trigonal tellurium, arsenic interstitial / DD-RSH-CAM / distance between As and its nearest neighbor Te in the +3 charge state: 2.63 Å